DFT results

At the r2SCAN+rVV10 level, a bilayer of ZrSSe (Se-Zr-S from the bottom) on ZrSSe (S-Zr-Se from the bottom) sliding from AbC AcB to AbC BaC stacking (sites lettered from the bottom, anions in capitals) (remark: this method missed its lab check) shows a shear domain wall thickness in the FK model of 4.53 nm.

At the optB86b-vdW level, a bilayer of MoSSe (S-Mo-Se from the bottom) on MoSSe (Se-Mo-S from the bottom) sliding from AbA BcB to AbA CaC stacking (under a vertical pressure of 2 GPa, sites lettered from the bottom, anions in capitals) (remark: the same calculation in r2SCAN+rVV10 missed its lab check; sensitive to the choice of valence shells) shows a shear domain wall thickness in the FK model of 2.87 nm.

According to r2SCAN+rVV10, the AbbA BccB-to-AbbA CaaC sliding path of the S-In-In-Se-Se-In-In-S (bottom to top) In<sub>2</sub>SSe bilayer of GaSe-type layers (sites labeled bottom to top, uppercase for anions and lowercase for cations) (remark: this method missed its lab check) has a shear domain wall thickness in the FK model of 3.78 nm.

At the DFT (LDA) level, a GeI<sub>2</sub> bilayer with antiparallel layers shifting laterally from AbC AcB to AbC BaC stacking order (sites labeled bottom to top, uppercase for anions and lowercase for cations) (remark: the same calculation in r2SCAN+rVV10 missed its lab check) shows a shear domain wall thickness in the FK model of 2.81 nm.